Simulation summary

Calculations on a C atom (in a molecule with no bond to the surface; bonded to 2 H, N and C; one of 2 alike) of intact adsorbed SiMe3(NEt2) on α-cristobalite SiO2(101) surface with 4.9 single silanol groups per nm² (adsorbate coverage of 0.61 per nm²) with HSE06 ΔSCF on r²SCAN+rVV10 geometries (remark: not checked against measurements) yield a core-level C 1s binding-energy shift (relative to C bonded to 2 H, N and C in gaseous SiMe3(NEt2)) of -0.04 eV.
With r²SCAN ΔSCF on r²SCAN+rVV10 geometries, we obtain for a C atom (in a molecule with no bond to the surface; bonded to 3 C and Ru; one of 2 alike) of intact adsorbed Ru(EtCp)2 on a-Si3N4 with 4.3 NH2/nm² and 4.3 NH/nm² (adsorbate coverage of 0.86 per nm²) (remark: not checked against measurements; one small patch, and a learned potential made the glass; the surface is metastable, as it has a lower form) a core-level C 1s binding-energy shift (relative to C bonded to 3 C and Ru in gaseous Ru(EtCp)2) of -0.96 eV, an initial-state part of the C 1s shift (relative to C bonded to 3 C and Ru in gaseous Ru(EtCp)2) of -0.19 eV and a final-state (screening) part of the C 1s shift (relative to C bonded to 3 C and Ru in gaseous Ru(EtCp)2) of -0.77 eV.
Calculations on a C atom (bonded to 3 H and C; C-C 1.53 Å) of intact adsorbed Ru(EtCp)2 on amorphous HfO2 surface at a coverage of 6.7 F atoms per nm² (adsorbate coverage of 0.84 per nm²) with PBEsol ΔSCF on r²SCAN+rVV10 geometries (remark: not checked against measurements; one small patch, and a learned potential made the glass; the surface is metastable, as it has a lower form) yield a core-level C 1s binding-energy shift (relative to C bonded to 3 H and C in gaseous Ru(EtCp)2) of -0.05 eV.